When F on O's site next to a vacancy of Al in α-Al2O3 (space group R-3c) (charge -1, spin 1/2, about C1 symmetry) is calculated with DD-PBE0 on HSE06 geometries, the net unpaired spin on all aluminum atoms combined is -0.01 electrons, the net unpaired spin on all fluorine atoms combined is 0.00 electrons and the net unpaired spin on all oxygen atoms combined is 1.01 electrons.